crystal	space group	system	theory	remark	theoretical smallest direct gap [eV]
orthorhombic BeCd2O3	Cmc2_1	-	HSE06	-	2.405
Pb3Sn2Se4Te	R3m	-	HISS	-	0.585
hexagonal YVN2	P6_3/mmc	-	optPBE-vdW	doubtful: the gap is so narrow that the bands may be crossed or inverted	0.302
YMoN3	C2/c	(001) surface, 11.5 Å film	HSE06	-	2.443
orthorhombic Ag2BiSbSe4	Imma	(110) face, 11.4 Å thick	HSE06	-	1.627
ZnHfN2	R-3m	(11-20) surface, 5.0 Å film	vdW-DF3-opt1	-	1.157
orthorhombic YbBr2	Pnnm	(010) face, 10.2 Å thick	PBEsol	4f levels left out	4.431
cubic Rb3RhH6	Fm-3m	(110) face, 6.1 Å thick	r2SCAN+rVV10	-	2.272